DFT results

Crystal, Symmetry, System, Functional, Remark, Result
Nb1 Pt1 S2 Se2, "Pm, No. 6", under 2 GPa pressure, r²SCAN+D3(BJ), -, average volume per atom 19.6 A^3/atom
Nb2CoAl4, Cm, no spin, HSE06, -, theoretical electronic band gap 0.00 eV
AuCd2AlTe4, I-42m, -, PBEsol, -, lowest zone-center optical phonon frequency (negative if imaginary) 26.33 cm-1
Pt1 Si4, "Ccce, No. 68", -, WC, -, density of electronic states g(E) within roughly 0.2 eV on either side of the Fermi level 0.114 states/eV per atom
K1 Na1 Nb2 O6, "Pmm2, No. 25", -, MACE-MPA-0 (machine-learned potential), without LO-TO splitting, ω_max(Γ) 858 cm-1
Ba2 Mo1 Nb1 O6, "Fm-3m, No. 225", under 10 GPa pressure, r2SCAN, not the ground state; doubtful, maximum spin magnetic moment on a single atom 1.357 Bohr magnetons
C2 Cr2 Ta1, "R-3m, No. 166", -, optPBE-vdW, -, average volume per atom 10.7 A^3/atom
Mo2 Re1 S8 V1, "Imm2, No. 44", -, LDA, doubtful: it includes the strain energy of another functional's geometry, formation energy from the elements -1.05 eV/atom
Sn1 Ti3, "Pm-3m, No. 221", -, HSE12, -, theoretical electronic band gap 0.00 eV
Se8 Ta2 V1 W1, "P3m1, No. 156", lattice fixed to that of Ta2WVS8, HSE06, -, theoretical electronic band gap 0.00 eV
B2 VRu, "Pm-3m, No. 221", -, LDA, -, elastic constant C44 111.7 GPa; VRH Poisson's ratio 0.363; aggregate compressional wave velocity V_P 6.422 km/s; shear sound speed (polycrystalline) 2.980 km/s; θ_D^el 426.9 K
Ba2 Cu1 Ni3 P8, "P-4m2, No. 115", uniaxial strain ε = -3.6% along [110], r2SCAN, -, average transverse strain 1.201 %
Mo2 Ru5, "R-3m, No. 166", -, PBEsol, -, theoretical electronic band gap 0.00 eV
Cs2NaBiBr6, Fm-3m, -, r2SCAN, -, Hill shear modulus 9.41 GPa; VRH-averaged elastic modulus E 23.94 GPa; elastic constant C11 36.74 GPa; elastic constant C12 7.90 GPa; elastic constant C44 7.02 GPa
S1 Se5 Sn1 Ti2, "Cm, No. 8", -, r²SCAN+D3(BJ), -, average volume per atom 23.2 A^3/atom
Pb1 S1 Se1 Sn1, "Pmmn, No. 59", -, MS0, -, average volume per atom 27.1 A^3/atom